First-principles data

formula; symmetry; system; theory; specific surface energy [J m⁻²]
CaPd2Sn (10-10) surface; P6_3/mmc; 11.8 Å slab; r2SCAN+D3(BJ)-ATM; 1.38